{"formula": "monoclinic Zn2Sb2O7", "sg": "#12", "xc": "r2SCAN meta-GGA", "electron effective mass [electron masses]": 0.29}